ωB97M-V/SMD//B3LYP-D4 with 12 explicit outer waters plus a DLPNO-CCSD(T) correction found without them gives the aqueous equilibrium [Pt(C2H8N2)(H2O)2]²⁺ ⇌ [Pt(C2H8N2)(OH)(H2O)]⁺ + H⁺ (ligand, in any protonation state: ethylenediamine) (remark: the same calculation in ωB97M-V/SMD missed its lab check; the method's mean absolute error on like measurements is 1.9 log units) a pKa at 25 °C of 4.9.
DLPNO-CCSD(T)/CBS//B3LYP-D4 plus ωB97M-V/SMD solvation with no outer waters and a literature proton hydration energy predicts that the ionization of [Au(CH$_{3}$N$_{5}$)(OH)(H$_{2}$O)$_{2}$]²⁺ in water to H⁺ and the conjugate base [Au(CH$_{3}$N$_{5}$)(OH)$_{2}$(H$_{2}$O)]⁺ (ligand, in any protonation state: 5-aminotetrazolate) (remark: the same calculation in ωB97M-V/SMD missed its lab check; the method's mean absolute error on like measurements is 4.4 log units) has a pKa at 25 °C of -8.9.
DLPNO-CCSD(T)/CBS//B3LYP-D4 plus ωB97M-V/SMD solvation with no outer waters and a literature proton hydration energy predicts that [Sn(C$_{2}$H$_{6}$O$_{7}$P$_{2}$)(OH)(H$_{2}$O)]⁻ = [Sn(C$_{2}$H$_{4}$O$_{7}$P$_{2}$)(H$_{2}$O)$_{2}$]²⁻ + H⁺ (aqueous) (ligand, in any protonation state: 1-hydroxyethane-1,1-diphosphonate) (remark: the same calculation in ωB97M-V/SMD missed its lab check; the method's mean absolute error on like measurements is 4.4 log units) has a pKa at 25 °C of 9.3.
ωB97M-V/C-PCM//B3LYP-D4 with no outer waters and a literature proton hydration energy predicts that the reaction [La(C$_{2}$H$_{7}$O$_{7}$P$_{2}$)(H$_{2}$O)$_{7}$]²⁺ ⇌ [La(C$_{2}$H$_{6}$O$_{7}$P$_{2}$)(H$_{2}$O)$_{6}$]⁺ + H$_{2}$O + H⁺ in aqueous solution (ligand, in any protonation state: 1-hydroxyethane-1,1-diphosphonate) (remark: the same calculation in ωB97M-V/SMD missed its lab check) has a pKa at 25 °C of 0.3.
PBE0-D3(BJ)/SMD//B3LYP-D4 with 12 explicit outer waters predicts that the aqueous equilibrium [Bi(C2H8NO)(OH)(H2O)5]³⁺ ⇌ [Bi(C2H7NO)(OH)(H2O)3]²⁺ + 2 H2O + H⁺ (ligand, in any protonation state: ethanolamine) (remark: the same calculation in ωB97M-V/SMD missed its lab check; the method's mean absolute error on like measurements is 2.2 log units) has a pKa at 25 °C of 1.1.
ωB97M-V/SMD//B3LYP-D4 with 12 explicit outer waters predicts that the aqueous equilibrium [VOF(H2O)4]⁺ ⇌ [VOF(OH)(H2O)3] + H⁺ (remark: this method missed its lab check; the method's mean absolute error on like measurements is 1.6 log units; a structure keeps a stray imaginary mode) has a pKa at 25 °C of 5.8 and a standard Gibbs energy of reaction at 25 °C of 32.9 kJ/mol.
LC-ωPBE-D3(BJ)/SMD//B3LYP-D4 with no outer waters and a literature proton hydration energy predicts that the dissociation of C$_{4}$H$_{5}$O$_{5}$⁻ into H⁺ and C$_{4}$H$_{4}$O$_{5}$²⁻ in water (ligand, in any protonation state: L-malate) (remark: the same calculation in ωB97M-V/SMD missed its lab check; the method's mean absolute error on like measurements is 3.8 log units) has a pKa at 25 °C of 9.1.
ωB97M-V/SMD//B3LYP-D4 with 12 explicit outer waters plus a DLPNO-CCSD(T) correction found without them gives the aqueous equilibrium [Sc(C2HO4)(H2O)5]²⁺ ⇌ [Sc(C2O4)(H2O)5]⁺ + H⁺ (ligand, in any protonation state: oxalate) (remark: the same calculation in ωB97M-V/SMD missed its lab check; the method's mean absolute error on like measurements is 1.9 log units) a pKa at 25 °C of -2.6.
PBE0-D3(BJ)/SMD//B3LYP-D4 with no outer waters and a literature proton hydration energy predicts that the aqueous equilibrium [Sr(H3SiO4)(H2O)6]⁺ + H2O ⇌ [Sr(H3SiO4)(OH)(H2O)6] + H⁺ (ligand, in any protonation state: silicate) (remark: the same calculation in ωB97M-V/SMD missed its lab check; the method's mean absolute error on like measurements is 4.1 log units) has a pKa at 25 °C of 16.3.
PBE0-D3(BJ)/SMD//B3LYP-D4 with 12 explicit outer waters gives the dissociation of [Sn(H$_{3}$SiO$_{4}$)(H$_{2}$O)$_{3}$]⁺ into [Sn(H$_{3}$SiO$_{4}$)(OH)(H$_{2}$O)$_{2}$] and H⁺ in aqueous solution (ligand, in any protonation state: silicate) (remark: the same calculation in ωB97M-V/SMD missed its lab check; the method's mean absolute error on like measurements is 2.2 log units) a pKa at 25 °C of 3.0.
PBE0-D3(BJ)/SMD//B3LYP-D4 with 12 explicit outer waters predicts that [Te(C$_{4}$H$_{3}$O$_{6}$)(OH)$_{4}$]⁻ = [Te(C$_{4}$H$_{2}$O$_{6}$)(OH)$_{4}$]²⁻ + H⁺ (aqueous) (ligand, in any protonation state: L-tartrate) (remark: the same calculation in ωB97M-V/SMD missed its lab check; the method's mean absolute error on like measurements is 2.2 log units) has a pKa at 25 °C of 0.8.
r²SCAN-D4/SMD//B3LYP-D4 with 12 explicit outer waters gives the reaction [In(C$_{2}$HO$_{4}$)(H$_{2}$O)$_{5}$]²⁺ ⇌ [In(C$_{2}$O$_{4}$)(H$_{2}$O)$_{4}$]⁺ + H$_{2}$O + H⁺ in aqueous solution (ligand, in any protonation state: oxalate) (remark: the same calculation in ωB97M-V/SMD missed its lab check; the method's mean absolute error on like measurements is 2.6 log units) a pKa at 25 °C of -5.7.
r²SCAN-D4/SMD//B3LYP-D4 with 12 explicit outer waters gives the acid ionization of [Zr(C$_{2}$H$_{4}$NO$_{2}$)$_{2}$(OH)$_{2}$(H$_{2}$O)$_{2}$] to [Zr(C$_{2}$H$_{4}$NO$_{2}$)$_{2}$(OH)$_{3}$]⁻ and H⁺ with loss of H$_{2}$O in aqueous solution (ligand, in any protonation state: glycinate) (remark: the same calculation in ωB97M-V/SMD missed its lab check; the method's mean absolute error on like measurements is 2.6 log units) a pKa at 25 °C of 5.3.
ωB97M-V/SMD//B3LYP-D4 with 12 explicit outer waters plus a DLPNO-CCSD(T) correction found without them gives the reaction [Co(C$_{3}$H$_{3}$O$_{4}$)(H$_{2}$O)$_{5}$]²⁺ ⇌ [Co(C$_{3}$H$_{2}$O$_{4}$)(H$_{2}$O)$_{4}$]⁺ + H$_{2}$O + H⁺ in aqueous solution (ligand, in any protonation state: malonate) (remark: the same calculation in ωB97M-V/SMD missed its lab check; the method's mean absolute error on like measurements is 1.9 log units; a structure keeps a stray imaginary mode) a pKa at 25 °C of -7.7.
ωB97M-V/C-PCM//B3LYP-D4 with no outer waters and a literature proton hydration energy gives the aqueous equilibrium [Cr(C4H5O6)(H2O)4]²⁺ ⇌ [Cr(C4H4O6)(H2O)4]⁺ + H⁺ (ligand, in any protonation state: L-tartrate) (remark: the same calculation in ωB97M-V/SMD missed its lab check) a pKa at 25 °C of -14.5.
r²SCAN-D4/SMD//B3LYP-D4 with 12 explicit outer waters gives the dissociation of [Pd(C$_{5}$H$_{7}$O$_{2}$)(H$_{2}$O)$_{2}$]⁺ into [Pd(C$_{5}$H$_{7}$O$_{2}$)(OH)(H$_{2}$O)] and H⁺ in aqueous solution (ligand, in any protonation state: acetylacetonate) (remark: the same calculation in ωB97M-V/SMD missed its lab check; the method's mean absolute error on like measurements is 2.6 log units) a pKa at 25 °C of 6.0.
r²SCAN-D4/SMD//B3LYP-D4 with no outer waters and a literature proton hydration energy predicts that the reaction [Bi(C$_{2}$H$_{3}$O$_{2}$)(H$_{2}$O)$_{6}$]²⁺ ⇌ [Bi(C$_{2}$H$_{3}$O$_{2}$)(OH)(H$_{2}$O)$_{4}$]⁺ + H$_{2}$O + H⁺ in aqueous solution (ligand, in any protonation state: acetate) (remark: the same calculation in ωB97M-V/SMD missed its lab check; the method's mean absolute error on like measurements is 4.0 log units) has a pKa at 25 °C of 0.6.
ωB97M-V/SMD//B3LYP-D4 with 12 explicit outer waters plus a DLPNO-CCSD(T) correction found without them gives the dissociation of [Sn(CH$_{3}$N$_{5}$)(OH)(H$_{2}$O)$_{2}$]⁺ into [Sn(CH$_{2}$N$_{5}$)(OH)(H$_{2}$O)$_{2}$] and H⁺ in aqueous solution (ligand, in any protonation state: 5-aminotetrazolate) (remark: the same calculation in ωB97M-V/SMD missed its lab check; the method's mean absolute error on like measurements is 1.9 log units) a pKa at 25 °C of 1.1.
ωB97M-V/C-PCM//B3LYP-D4 with no outer waters and a literature proton hydration energy predicts that the dissociation of [Ba(H$_{3}$SiO$_{4}$)(H$_{2}$O)$_{8}$]⁺ into [Ba(H$_{2}$SiO$_{4}$)(H$_{2}$O)$_{8}$] and H⁺ in aqueous solution (ligand, in any protonation state: silicate) (remark: the same calculation in ωB97M-V/SMD missed its lab check) has a pKa at 25 °C of 15.9.
r²SCAN-D4/SMD//B3LYP-D4 with 12 explicit outer waters predicts that the dissociation of [Au(C$_{2}$H$_{3}$N$_{3}$)(H$_{2}$O)]⁺ into [Au(C$_{2}$H$_{3}$N$_{3}$)(OH)] and H⁺ in aqueous solution (ligand, in any protonation state: 1,2,4-triazole) (remark: the same calculation in ωB97M-V/SMD missed its lab check; the method's mean absolute error on like measurements is 2.6 log units) has a pKa at 25 °C of 2.8.
ωB97M-V/C-PCM//B3LYP-D4 with no outer waters and a literature proton hydration energy predicts that the aqueous equilibrium [Sr(C2H6O7P2)(H2O)5] + 2 H2O ⇌ [Sr(C2H5O7P2)(H2O)7]⁻ + H⁺ (ligand, in any protonation state: 1-hydroxyethane-1,1-diphosphonate) (remark: the same calculation in ωB97M-V/SMD missed its lab check) has a pKa at 25 °C of 11.3.
ωB97M-V/SMD//B3LYP-D4 with 12 explicit outer waters predicts that the ionization equilibrium [Mn(C$_{3}$H$_{2}$O$_{4}$)(H$_{2}$O)$_{4}$] + H$_{2}$O ⇌ H⁺ + [Mn(C$_{3}$H$_{2}$O$_{4}$)(OH)(H$_{2}$O)$_{4}$]⁻ in water (ligand, in any protonation state: malonate) (remark: this method missed its lab check; the method's mean absolute error on like measurements is 1.6 log units) has a pKa at 25 °C of 11.3 and a standard Gibbs energy of reaction at 25 °C of 64.5 kJ/mol.
ωB97M-V/SMD//B3LYP-D4 with no outer waters and a literature proton hydration energy predicts that the reaction [CeF5(H2O)2]⁻(aq) ⇌ [CeF5(OH)]²⁻(aq) + H2O + H⁺(aq) (remark: this method missed its lab check; the method's mean absolute error on like measurements is 4.1 log units) has a pKa at 25 °C of 7.6 and a standard Gibbs energy of reaction at 25 °C of 43.4 kJ/mol.
ωB97M-V/SMD//B3LYP-D4 with no outer waters and a literature proton hydration energy gives the aqueous equilibrium [B(H3SiO4)(OH)2] + H2O ⇌ [B(H3SiO4)(OH)3]⁻ + H⁺ (ligand, in any protonation state: silicate) (remark: this method missed its lab check; the method's mean absolute error on like measurements is 4.1 log units) a pKa at 25 °C of 8.8 and a standard Gibbs energy of reaction at 25 °C of 50.4 kJ/mol.